{"compound": "MnZn3Te4", "space_group": "P-42m", "system": "+1.6% biaxial strain in the (110) plane", "method": "HSE06", "lattice constant a [Å]": 6.223, "lattice constant c [Å]": 6.306, "density [g/cm³]": 5.180, "mean distance to the nearest neighbour [Å]": 2.690, "shortest distance from Zn to its first shell of neighbours [Å]": 2.679, "longest distance from Zn to its first shell of neighbours [Å]": 2.700}
{"compound": "ZrNi4Ga", "space_group": "F-43m", "method": "PET-OMat-S (machine-learned potential)", "longitudinal speed of sound in a polycrystal [km/s]": 5.379, "transverse speed of sound in a polycrystal [km/s]": 2.696, "elastic Debye temperature [K]": 382.7}